a vacancy on the Si site near the interface of HfO2/SiO2 on Si0.75Ge0.25(001) pseudomorphic to Si (4.5 Å into the Si0.75Ge0.25 from interface 4, the lower (001) face of Si0.75Ge0.25 against SiO2, at a site bonded to 1 Ge + 3 Si) was studied in DFT-HSE06 (remark: one site in one model), where its net magnetic moment (spin only) in charge state +2 equals 0.00 Bohr magnetons and its minimum Si-Ge distance across the vacancy (q = +2) equals 3.64 Å.
Within DFT-PBEsol, antipolar orthorhombic (Pbca) HfO2 with La on 12.5% of the cation sites and compensating vacancies on 3.12% of the O sites, with the dopants clustered on neighbouring sites (stress-free, Hf28La4O62 cell) (remark: not checked against measurements; the polar phase is strongly distorted) is found to have an energy difference from the polar Pca2_1 phase, E − E(Pca2_1) of -13.3 meV per formula unit.
the second transition state in the aqueous cleavage of the Si-O bond of Si(OSi(OH)3)F2-OSi(OH)3 (a cluster model of SiO2) by HF2⁻ (3 further explicit waters, etchant at 1 mol/L, associative path; at this point: Si-F forms and H transfer) was studied in ωB97M-V/SMD//B3LYP-D4, where its Si-O Wiberg bond order (bond to the leaving group) equals 0.62, its charge of the central Si in Knizia's intrinsic atomic orbital scheme equals 1.96 e, its leaving-oxygen IAO charge equals -1.04 e and its WBI of the forming Si–F bond equals 0.21.
a normal Si-N bond close to the Si(001)/Si3N4 interface (1.8 Å into the amorphous Si3N4 from interface 1, total charge 0, reaction: among the atoms of Si-N + H2, a step that breaks H-H and forms Si-H, Si-H and N-H) was studied in HSE06 + transition-state theory with a kT/h prefactor (remark: one path at one site in one model; a more direct path may be much lower; not checked against measurements), where its log10 of the forward rate constant (s⁻¹) from the ZPE-corrected barrier at 125 °C equals -6.4, its log10 of the forward rate constant (s⁻¹) from the ZPE-corrected barrier at 400 °C equals 1.7, its log10 of the backward rate constant in s⁻¹, including ZPE correction, at 125 °C equals 8.3 and its log10 of the backward rate constant in s⁻¹, including ZPE correction, at 400 °C equals 10.4.
A Ga atom (bonded to 4 O; 3.90 Å from the defect) at interstitial H (charge -1; as H on metal; nearest metals Ga at 1.5 Å, Ga at 3.3 Å, Zn at 3.3 Å, Ga at 3.3 Å and Ga at 3.4 Å) in amorphous Ga-Zn oxide (Ga:Zn = 2:1) was studied in LAK on r²SCAN geometries (remark: such values missed their lab check; a learned potential made the glass; usually not the lowest form at this charge; includes a lasting rearrangement of the glass), where its ⁷¹Ga QCC (C_Q) equals 19.4 MHz.
The etch step (*Ge)GeF3 + HF(g) + H2O(g) → *GeH + GeF4(g) + H2O(g) (HF breaking the last Ge-Ge back bond, with H2O as the proton's relay; once the site has reacted with 2 HF) on (111) surface of germanium with every outermost atom terminated by a single hydrogen atom (1.25 nm² cell) was studied in HSE06-D3(BJ)//r²SCAN+rVV10 (remark: its k-points omit Γ, so the gap may be too wide), where its theoretical E_gap (thin slab, incl. surface states, before reaction) equals 1.85 eV, its position of the slab's highest filled level prior to reaction, with the vacuum level set to zero equals -5.63 eV and its lowest unoccupied level of the slab relative to the vacuum level before reaction equals -3.78 eV.
Oxygen substituting for fluorine complexed with oxygen substituting for fluorine (O_F–O_F) in cubic calcium fluoride (CaF2) (space group Fm-3m, No. 225) (charge 0, D2h symmetry, local vibrational mode: the highest of 3, mainly a stretch of O-O) was studied in HSE06 at r²SCAN's lattice, where its harmonic vibrational frequency equals 872 cm^-1.
Within ωB97M-V/SMD//B3LYP-D4, the reaction in water of the OH⁻ anion with the silicon nitride model compound Si(OH)3-NHSi(NH2)3 to break the Si–N bond (3 further explicit waters, etchant at 1 mol/L, an alternative to the lowest path found, associative path) (remark: this method missed its lab check; ωB97M-V's Si-N barriers are far below those from measured etch rates) is found to have an activation free energy at 25 °C (largest rise from the reactants or any earlier minimum) of 55.3 kJ/mol.